Computed values

Ni2SiO5 (C2/m) by r2SCAN+U => theoretical Eg (direct) 0.61 eV
orthorhombic lanthanum chromite by r2SCAN+U => theoretical Eg (direct) 2.95 eV [expt.: optical gap = 3.4 eV (orthorhombic, optical measurement)]
yttrium bismuth oxide (Y2BiO5) (No. 14) by r2SCAN+rVV10 => theoretical Eg (direct) 1.07 eV
Be2GeON2 (No. 119) by r2SCAN => theoretical Eg (direct) 4.81 eV
SrLa2Al2VO9 (No. 139) by HSE06 => theoretical Eg (direct) 0.99 eV, crystallographic density Dx 6.21 g/cm3, E_hull (compound itself excluded from the hull) 48 meV/atom
strontium nickel fluoride (SrNiF6) (No. 148) by r2SCAN => theoretical Eg (direct) 2.21 eV
LiBe4In4Al5Si6N20 (Pc) by HSE06 => theoretical Eg (direct) 4.67 eV, crystallographic density Dx 4.42 g/cm3, E_hull (compound itself excluded from the hull) 67 meV/atom
ZnGaCN3 (No. 9) by HSE06+D3 => theoretical Eg (direct) 4.24 eV, crystallographic density Dx 5.09 g/cm3
potassium chromium telluride (KCrTe2) (No. 166) by HSE06 => theoretical Eg (direct) 1.51 eV
V2O(PO4) (C2/c) by PBE0 => theoretical Eg (direct) 2.90 eV, crystallographic density Dx 3.97 g/cm3, E_hull (compound itself excluded from the hull) -24 meV/atom
CdSe (I432) by HSE06 => theoretical Eg (direct) 1.50 eV, theoretical electronic band gap Eg with SOC included 1.49 eV [expt.: CdSe (P63mc): band gap = 1.8 eV (0 K); CdSe (α, P63mc): band gap = 1.74 eV (298 K)]
yttrium bismuth cobalt selenide (YBiCo2Se5) (No. 11) by r2SCAN+rVV10 => theoretical Eg (direct) 1.05 eV
ReSi2O6 (P-31m) by HSE06 => theoretical Eg (direct) 2.99 eV
strontium bismuth iron oxide (Sr2BiFeO6) (No. 36) by r2SCAN+U => theoretical Eg (direct) 0.56 eV
platinum molybdenum oxide (Pt2MoO7) (No. 14) by HSE06 => theoretical Eg (direct) 1.89 eV
gadolinium copper oxide (GdCu3O3) (No. 167) by r2SCAN => theoretical Eg (direct) 1.38 eV
Mg4Si2O7(OH)2 (No. 44) by HSE06 => theoretical Eg (direct) 6.15 eV
LiBe4H3(BH4)6 (No. 77) by r2SCAN => theoretical Eg (direct) 5.93 eV
Na4AlNH4 (No. 156) by r2SCAN+rVV10 => theoretical Eg (direct) 1.90 eV
Ba2InV3O11 (P21/c) by HSE06 => theoretical Eg (direct) 4.77 eV, crystallographic density Dx 4.57 g/cm3, E_hull (compound itself excluded from the hull) 14 meV/atom
Ga3Ge6N11 (No. 8), non-spin-polarized by r2SCAN => theoretical Eg (direct) 1.69 eV
yttrium gallium nitride (Y2GaN3) (No. 15) by r2SCAN => theoretical Eg (direct) 2.44 eV
germanium-III by HSE06 => theoretical Eg (direct) 0.97 eV, crystallographic density Dx 5.81 g/cm3, E_hull (compound itself excluded from the hull) 167 meV/atom [expt.: density = 5880 kg/m³ (γ, tP12, metastable, decompressed from high pressure)]
LiScBeP2 (P3m1) by HSE06 => theoretical Eg (direct) 1.68 eV
copper gallium rhodium sulfide (CuGa2RhS5) (No. 36) by r2SCAN+rVV10 => theoretical Eg (direct) 0.91 eV
bismuth(III) oxide (Bi2O3) (No. 155) by HSE06 => theoretical Eg (direct) 3.76 eV [expt.: Bi2O3 (β, tetragonal, P-421c): band gap = 2.58 eV]
MgCN2 (P63/mmc) by HSE06 => theoretical Eg (direct) 5.37 eV
Sr3BiMnFeTa2O12 (No. 9) by HSE06 => theoretical Eg (direct) 2.16 eV
Sr4PbTe4Se (No. 160) by HSE06+D3 => theoretical Eg (direct) 2.53 eV, crystallographic density Dx 5.67 g/cm3, E_hull (compound itself excluded from the hull) 21 meV/atom
Cs3Ge8Bi (No. 44) by r2SCANh => theoretical Eg (direct) 2.26 eV, theoretical electronic band gap Eg with SOC included 1.81 eV, crystallographic density Dx 4.15 g/cm3, E_hull (compound itself excluded from the hull) 68 meV/atom
NbSbO5 (No. 14), non-spin-polarized by r2SCAN+rVV10 => theoretical Eg (direct) 1.95 eV
lithium bismuth sulfide (LiBiS2) (No. 164) by HSE06 => theoretical Eg (direct) 2.12 eV